Simulation summary

We ran MACE-MPA-0 (machine-learned potential) on Ir3B2 in Imma (-1% uniaxial strain along [001]) and found that its energy relative to the unstrained structure is 1.256 meV atom⁻¹ and its axial stress under uniaxial loading (tensile positive) is -3.336 GPa.
When InBiO$_3$ in Pna2$_1$, orthorhombic (+1.6% uniaxial strain along [010]) is calculated with DFT-r2SCAN, the energy relative to the unstrained structure is 1.357 meV atom⁻¹ and the axial stress under uniaxial loading (tensile positive) is 2.096 GPa.
We ran r²SCAN+D3(BJ) on t-Se (+0.75% shear strain between [0001] and [1-100]) (remark: doubtful: it relaxed to a cell whose proportions differ from the given one's by over 8%) and found that its energy relative to the unstrained structure is 0.112 meV atom⁻¹ and its shear stress σ$_s$ is 0.166 GPa.
We ran PET-OMat-S+D3(BJ) (machine-learned potential) on NbCsRb$_2$O$_4$ in I$\bar{4}$2m, tetragonal (+4.5% shear strain between [001] and [100]) and found that its energy relative to the unstrained structure is 2.059 meV atom⁻¹ and its shear stress σ$_s$ is 0.586 GPa.